Hf(cyclo[CCHCHCHCH])(N(CH3)2)3 adsorbed on Hf/N-terminated HfN(100) by rev-vdW-DF2 (remark: an adsorbate's ring lies on the surface, and has nearly left its metal) → Hf-C bond length within the adsorbate 2.24 Å, longest C-C bond length within the adsorbate 1.46 Å